According to LDA, ordered Ga$_{0.5}$Al$_{0.5}$N (I4$_{1}$/amd) has a theoretical band gap of 1.97 eV.
According to PBEsol, a freestanding sheet of diindium trisulfide has a hole mass (harmonic mean over directions) of 0.515 m_e.